Computed values

| Compound | Space group | System | Functional | Heat of solution of In on Si's site [eV] | Heat of solution of In on Si's site at saturation [eV] | Change of volume by one atom of In on Si's site [Å³] | Binding energy of In on Si's site with a vacancy [eV] |
|---|---|---|---|---|---|---|---|
| Hf3Si2 | P4/mbm | dilute In solute | r²SCAN | 0.93 | 1.08 | 10.2 | 0.32 |